| compound | symmetry | method | result |
|---|---|---|---|
| ZnCoF6 | R-3 | r2SCAN+U | pressure coefficient dω/dp of the highest optical phonon 4.7 cm-1/GPa; mode Grüneisen parameter γ(ω_max) 0.30; minimum of −∂ln ω_i/∂ln V over modes with ω_i ≥ 50 cm-1 -0.09; B 40 GPa |
| Y2PdPt3Al2 | P3m1 | r2SCAN | plasma frequency 4.6 eV; ⟨v_F²⟩^(1/2) 0.56 ×10⁶ m/s; density of states at the Fermi level for both spins 0.49 per eV per atom; electron-phonon coupling parameter λ_ep 0.35; electron–phonon transport coupling constant λ_tr 0.36; phonon energy at 50% of the integrated transport EPC strength λ_tr 14 meV |